formula  space group  case  theory  computed Eg^dir [eV]
InGaSe2  P3m1  +3% uniaxial strain along [11-20]  HSE06@PBE  0.713